DFT results

hydroxylated monoclinic HfO2(-111), with 2.3 terminal OH and 2.3 bridging OH per nm², surface Hf atom (bonded to 6 O, and to N of the adsorbate; 1.8 Å below the adsorbate-free surface's top heavy atom; one of 2 alike) beside the adsorbed product of the step O-H* + Sn(NMe2)4 → O-Sn(NMe2)3* + HNMe2, coverage 0.76 per nm² by r²SCAN on r²SCAN+rVV10 geometries (remark: the product may have lower forms) → Bader effective charge of hafnium in the ground state 2.65 e